| compound | space group | measured | theory | total magnetic moment per atom [μB/atom] |
|---|---|---|---|---|
| zirconium diboride (ZrB₂) | #141 | - | GGA-PBE | 0.00 |
| rubidium hexaiodotellurate (Rb₂TeI₆) | #225 | - | r²SCAN+rVV10 | 0.00 |
| Li₃La₃Tl₂In | #174 | - | r²SCAN | 0.00 |
| K₃TiCl₂F₄ | #123 | - | r²SCAN+U | 0.00 |
| U₃Ni₄Ge₄ | #71 | - | r²SCAN | 0.00 |
| Cs₂CrBr₄ | #123 | - | r²SCAN+U+rVV10 | 0.00 |
| RbNaS | #129 | - | r²SCAN | 0.00 |
| PbMnTc2O6 | P42mc | - | r²SCAN+U | 0.00 |
| ScFeH₃ | #63 | - | r²SCAN | 0.00 |
| KPd2AlO6 | P-31m | - | r²SCAN+rVV10 | 0.00 |
| BaHgSnS₄ | #40 | - | GGA-PBE | 0.00 |
| LaPt₄Si₂ | #136 | - | GGA-PBE | 0.00 |
| CsBiO2 | C2/c | - | r²SCAN | 0.00 |
| TcO₂·2H₂O | #15 | - | r²SCAN | 0.00 |
| Li₂CoF₅ | #15 | - | r²SCAN+U | 0.00 |
| NbCo₄Pt₅ | #47 | - | r²SCAN | 0.85 |
| LuHf₂TaO₈ | #3 | - | r²SCAN | 0.00 |
| CaMn₃Si₂ | #191 | - | r²SCAN | 0.00 |
| YFeCo2 | R-3m | - | r²SCAN | 1.21 |
| KVMoF₆ | #216 | - | HSE | 0.00 |
| Li2ZnSiS4 | I-4 | - | r²SCANh | 0.00 |
| Ca₂Mg₂Pd₆Pt₃Al₆ | #166 | - | GGA-PBE | 0.00 |
| tetragonal SiS2 | I-42d | - | HSE06+D3 | 0.00 |
| Sc₂Ni₂Hg | #65 | - | r²SCAN | 0.00 |
| LiAgZr₂F₁₁ | #12 | - | r²SCAN | 0.00 |
| KTaWO₆ | #76 | - | r²SCAN | 0.00 |
| beryllium arsenide (Be₃As₂) | #194 | - | r²SCAN+rVV10 | 0.00 |
| spinel cobalt chromite | #227 | saturation moment per atom = 0.0257 μB (spinel, 0 K) | r²SCAN | 0.43 |
| MgCrO₂ | #13 | - | r²SCAN+U | 0.00 |
| CrTiOCl₇ | #42 | - | GGA-PBE | 0.10 |
| Ta₆RhSn | #200 | - | GGA-PBE | 0.00 |
| tetragonal sodium thiophosphate | #114 | - | r²SCAN+rVV10 | 0.00 |